Within r²SCAN+SOC, MnIr3Al2 [P-3m1, No. 164] is found to have a calculated band gap of 0.00 eV.